DFT results

At the r²SCAN level, WIn (Pm-3m) shows a D(E) averaged from about 0.4 eV below to about 0.4 eV above E_F of 0.898 states/eV per atom and a mixing enthalpy (reference states: W and In, both in space group Im-3m) of 970.2 meV atom⁻¹.
At the WC level, ordered Hf₀.₂₅Zr₀.₇₅N (Pm-3m) shows a D(E) averaged from about 0.4 eV below to about 0.4 eV above E_F of 0.321 states/eV per atom.
At the LDA (VWN) level, IrPd3 (Pm-3m) shows a D(E) averaged from about 0.4 eV below to about 0.4 eV above E_F of 1.429 states/eV per atom.
At the LAK level, YTl (R-3m) shows a D(E) averaged from about 0.4 eV below to about 0.4 eV above E_F of 0.561 states/eV per atom.
According to LDA, Pt₃Rh (Pm-3m) has a D(E) averaged from about 0.4 eV below to about 0.4 eV above E_F of 1.567 states/eV per atom.
At the GGA-PBE level, hcp Mg (P63/mmc) shows a D(E) averaged from about 0.4 eV below to about 0.4 eV above E_F of 0.403 states/eV per atom.
At the PW91 level, TaHfC₂ (P4/mmm) shows a D(E) averaged from about 0.4 eV below to about 0.4 eV above E_F of 0.259 states/eV per atom.
According to GGA-PBEsol, MoW3 (Fm-3m) has a D(E) averaged from about 0.4 eV below to about 0.4 eV above E_F of 0.529 states/eV per atom, a G_Hill of 149.4 GPa, a Hill Young's modulus E_H of 387.1 GPa, a highest Γ-point phonon frequency of the simulation cell of 220.2 cm^-1, a mixing enthalpy (reference states: Mo and W, both in space group Im-3m) of -3.015 meV atom⁻¹ and a polycrystalline Poisson's ratio ν (Hill average) of 0.295.
According to WC, cubic TiC has a D(E) averaged from about 0.4 eV below to about 0.4 eV above E_F of 0.160 states/eV per atom.
At the RPBE level, B1 ZrN shows a D(E) averaged from about 0.4 eV below to about 0.4 eV above E_F of 0.319 states/eV per atom.
According to LDA (VWN), Ru₃LaB₂ (P6/mmm) has a D(E) averaged from about 0.4 eV below to about 0.4 eV above E_F of 0.746 states/eV per atom.
According to r²SCAN, α-Al has a D(E) averaged from about 0.4 eV below to about 0.4 eV above E_F of 0.374 states/eV per atom.